{"formula": "trigonal Mo3 S7 Se1 Ta1", "sg": "P3m1", "case": "neutral missing selenium atom (VSe), 48-site supercell, all Δμ = 0 relative to the elemental phases", "xc": "r²SCAN+rVV10", "remark": "doubtful: it includes the strain energy of another functional's geometry", "formation energy E_f [eV]": 2.87}
{"formula": "tetragonal Al8 Mn4 Sc1", "sg": "I4/mmm", "case": "neutral aluminum antisite on the manganese site (AlMn), 26-site supercell, all Δμ = 0 relative to the elemental phases", "xc": "BLYP", "remark": "doubtful: it includes the strain energy of another functional's geometry", "formation energy E_f [eV]": 0.71}
{"formula": "tetragonal Ga4 La2 Pt1 Zn3", "sg": "P-4m2", "case": "neutral missing platinum atom (VPt), 40-site supercell, all Δμ = 0 relative to the elemental phases", "xc": "HSE06", "remark": "doubtful: it includes the strain energy of another functional's geometry", "formation energy E_f [eV]": 2.50}
{"formula": "orthorhombic Br3 Cl1 Cs2 Hg1", "sg": "Immm", "case": "neutral missing cesium atom (VCs), 35-site supercell, all Δμ = 0 relative to the elemental phases", "xc": "r²SCAN", "formation energy E_f [eV]": 4.98}
{"formula": "trigonal C2 Hf1 Sc3 Sn2", "sg": "P3m1", "case": "neutral scandium antisite on the hafnium site (ScHf), 32-site supercell, all Δμ = 0 relative to the elemental phases", "xc": "GGA-PBEsol", "formation energy E_f [eV]": 0.26}
{"formula": "YbNi2Ge2", "sg": "I4/mmm", "case": "neutral B interstitial, 25-atom cell, from the pure elements", "xc": "GGA-PBEsol", "formation energy E_f [eV]": 1.41}
{"formula": "orthorhombic Co3 In2 Ni3", "sg": "Amm2", "case": "neutral missing indium atom (VIn) (site 1 of 2), 32-site supercell, all Δμ = 0 relative to the elemental phases", "xc": "optPBE-vdW", "remark": "doubtful: it includes the strain energy of another functional's geometry", "formation energy E_f [eV]": 1.98}
{"formula": "hexagonal Cs1 Ir1 S2", "sg": "P6_3/mmc", "case": "neutral missing sulfur atom (VS), 32-site supercell, all Δμ = 0 relative to the elemental phases", "xc": "GGA-PBEsol", "formation energy E_f [eV]": 3.09}
{"formula": "tetragonal Cu2 Ga1 Pt9", "sg": "P4/mmm", "case": "neutral missing platinum atom (VPt) (site 1 of 4), 48-site supercell, all Δμ = 0 relative to the elemental phases", "xc": "optPBE-vdW", "remark": "doubtful: it includes the strain energy of another functional's geometry", "formation energy E_f [eV]": 0.19}
{"formula": "Ga4N3As", "sg": "Pm", "case": "neutral Ga-on-As antisite, 32-atom cell, from the pure elements", "xc": "r²SCAN+D4+SOC", "remark": "doubtful: it includes the strain energy of another functional's geometry", "formation energy E_f [eV]": 0.84}
{"formula": "triclinic Ag1 Br2 Ga1 I2", "sg": "P1", "case": "neutral gallium antisite on the silver site (GaAg), 30-site supercell, all Δμ = 0 relative to the elemental phases", "xc": "HSE06", "formation energy E_f [eV]": 0.29}
{"formula": "tetragonal Cu1 Pt2 W1", "sg": "P4/mmm", "case": "neutral copper antisite on the platinum site (CuPt), 32-site supercell, all Δμ = 0 relative to the elemental phases", "xc": "r²SCAN", "formation energy E_f [eV]": 0.86}
{"formula": "GeSi13C2", "sg": "Cm", "case": "neutral C-on-Si antisite (site 6 of 10), 32-atom cell, from the pure elements", "xc": "r²SCAN", "formation energy E_f [eV]": 1.08}
{"formula": "trigonal Ba3 Nb2 O9 Y1", "sg": "P-3m1", "case": "neutral niobium self-interstitial (Nb_i), 30-site supercell, all Δμ = 0 relative to the elemental phases", "xc": "optB88-vdW", "remark": "doubtful: it includes the strain energy of another functional's geometry", "formation energy E_f [eV]": 7.26}
{"formula": "B3N2P", "sg": "C222", "case": "neutral P-on-B antisite (next to 3 N and 1 P), 24-atom cell, from the pure elements", "xc": "HSE06", "remark": "doubtful: it includes the strain energy of another functional's geometry", "formation energy E_f [eV]": 3.77}
{"formula": "monoclinic Co1 Ni3 Pt4 Si4", "sg": "Pm", "case": "neutral missing silicon atom (VSi) (next to 2 Co, 4 Ni and 3 Pt), 24-site supercell, all Δμ = 0 relative to the elemental phases", "xc": "GGA-PBEsol", "formation energy E_f [eV]": 3.06}
{"formula": "monoclinic As1 Nb4 P7 Ta4", "sg": "Cm", "case": "neutral missing niobium atom (VNb) (site 4 of 4), 32-site supercell, all Δμ = 0 relative to the elemental phases", "xc": "GGA-PBEsol", "formation energy E_f [eV]": 4.82}
{"formula": "trigonal Ba1 Cu2 Ge1 S4", "sg": "P3_121", "case": "neutral missing copper atom (VCu), 24-site supercell, all Δμ = 0 relative to the elemental phases", "xc": "r²SCAN", "formation energy E_f [eV]": 0.84}
{"formula": "tetragonal Al4 Fe2 Sc1", "sg": "I4/mmm", "case": "neutral scandium antisite on the aluminum site (ScAl), 28-site supercell, all Δμ = 0 relative to the elemental phases", "xc": "HSE06", "remark": "doubtful: it includes the strain energy of another functional's geometry", "formation energy E_f [eV]": 1.04}
{"formula": "cubic Cu4 Pd1 Ta1", "sg": "F-43m", "case": "neutral missing copper atom (VCu), 24-site supercell, all Δμ = 0 relative to the elemental phases", "xc": "r²SCAN+SOC", "formation energy E_f [eV]": 0.95}
{"formula": "orthorhombic Cr3 Mn2 V3", "sg": "Pmmm", "case": "neutral missing vanadium atom (Va_V) (site 3 of 3), 32-site supercell, all Δμ = 0 relative to the elemental phases", "xc": "HSE06", "remark": "doubtful: it includes the strain energy of another functional's geometry", "formation energy E_f [eV]": 5.29}
{"formula": "orthorhombic As3 In4 N1", "sg": "Amm2", "case": "neutral missing arsenic atom (VAs) (site 2 of 2), 32-site supercell, all Δμ = 0 relative to the elemental phases", "xc": "PET-OMAD-S (machine-learned potential)", "formation energy E_f [eV]": 1.08}
{"formula": "hexagonal Ga1 In1 Pd2 Ti2", "sg": "P-6m2", "case": "neutral gallium antisite on the indium site (GaIn), 36-site supercell, all Δμ = 0 relative to the elemental phases", "xc": "GGA-PBEsol", "formation energy E_f [eV]": -0.77}
{"formula": "monoclinic As1 Nb7 P7 Ta1", "sg": "P2", "case": "neutral tantalum antisite on the niobium site (TaNb) (site 1 of 5), 32-site supercell, all Δμ = 0 relative to the elemental phases", "xc": "PET-OMAD-S (machine-learned potential)", "formation energy E_f [eV]": 0.13}
{"formula": "Rb2TeSe2", "sg": "Cc", "case": "neutral Rb vacancy (7-fold site), 30-atom cell, from the pure elements", "xc": "PET-OMat-S (machine-learned potential)", "formation energy E_f [eV]": 2.18}
{"formula": "Cd4SeTe3", "sg": "Pm", "case": "neutral Cd-on-Te antisite (site 3 of 6), 32-atom cell, from the pure elements", "xc": "PET-OMat-S (machine-learned potential)", "formation energy E_f [eV]": 2.55}
{"formula": "RuPt2NiAl4", "sg": "I4/mmm", "case": "neutral Ru-on-Al antisite, 32-atom cell, from the pure elements", "xc": "SOGGA", "remark": "doubtful: it includes the strain energy of another functional's geometry", "formation energy E_f [eV]": 2.35}
{"formula": "orthorhombic S4 Si1 Sr2", "sg": "Ama2", "case": "neutral missing silicon atom (VSi), 28-site supercell, all Δμ = 0 relative to the elemental phases", "xc": "LDA", "remark": "doubtful: it includes the strain energy of another functional's geometry", "formation energy E_f [eV]": 4.69}
{"formula": "trigonal Hf1 K3 Nb2 O9", "sg": "P-3m1", "case": "neutral missing potassium atom (VK) (site 1 of 2), 30-site supercell, all Δμ = 0 relative to the elemental phases", "xc": "PET-MAD-S 1.6 (machine-learned potential)", "formation energy E_f [eV]": 5.22}
{"formula": "Au8Ag3Ga2", "sg": "Cmmm", "case": "neutral Ga-on-Au antisite (9-fold site), 26-atom cell, from the pure elements", "xc": "GGA-PBEsol", "formation energy E_f [eV]": 0.03}
{"formula": "trigonal C2 In3 La9", "sg": "P-3m1", "case": "neutral indium antisite on the lanthanum site (InLa) (14-fold site), 28-site supercell, all Δμ = 0 relative to the elemental phases", "xc": "SevenNet-0 (machine-learned potential)", "formation energy E_f [eV]": 0.50}
{"formula": "tetragonal Al3 Co1 Rh2", "sg": "P4/mmm", "case": "neutral missing aluminum atom (VAl) (14-fold site), 24-site supercell, all Δμ = 0 relative to the elemental phases", "xc": "GGA-PBEsol", "formation energy E_f [eV]": 3.14}